Computed values

With r2SCAN, we obtain for Cd₅HgSe₆ (space group P31m) a unit-cell parameter a of 7.525 Å, a lattice constant c of 7.092 Å, a crystal density of 5.904 g/cm3 and an average nearest-neighbor distance of 2.657 Å.
With r2SCAN, we obtain for TiHfSi₂ (space group Pmc2₁) (at the lattice parameters of TiNbSi₂) an e-ph coupling constant of 0.126 and an electronic mean free path at T = 300 K of 18.20 nm.
Calculations on Cd₃Hg₂Zn₃S₈ (space group P3m1) ((0001) in-plane biaxial strain of -3%, no out-of-plane cell relaxation) with PET-MAD-S 1.6+D3(BJ) (machine-learned potential) (remark: without LO-TO splitting) yield a maximum zone-center phonon frequency (no LO-TO splitting) of 369 1/cm.
Calculations on Hf3PtS3Se5 (space group P3m1) (+2% biaxial strain in the (0001) plane) with rVV10 yield an E_strained − E_unstrained of 8.474 meV/atom and an average in-plane normal stress (+ tensile, − compressive) of 2.782 GPa.